DFT results

phonons alone in r2SCAN, at 300 K run on rhombohedral B6 C2 Sc1 Ti4 (space group R-3m) finished: r2SCAN electron mean free path at 300 K = 22.9 nm
r2SCAN+U run on monoclinic F1 Ni2 O4 V1 (space group P2_1/c) finished: bulk elastic modulus = 83 GPa